DFT results

r²SCAN gives FO5TiTlW [Ima2, #46] a ρ of 6.52 g/cm3.
r²SCAN gives WCr2Ga intermetallic [P4/mmm, #123] a Fermi-level DOS projected onto W 5d orbitals (per eV per W atom) of 0.063, a Fermi-level DOS projected onto Cr 3d orbitals (per eV per Cr atom) of 0.29, a Fermi-level DOS projected onto Ga 4s orbitals (per eV per Ga atom) of 0.002 and a Fermi-level DOS projected onto Ga 4p orbitals (per eV per Ga atom) of 0.036.